compound	space group	functional	result
Nb3MgS6	P6322	r²SCAN	Tc assuming an effective Coulomb repulsion μ* of 0.10 1.7 K; Tc assuming an effective Coulomb repulsion μ* of 0.16 0.36 K
SmTlS2	R-3m	r2SCAN+rVV10	formation enthalpy -1.7 eV/atom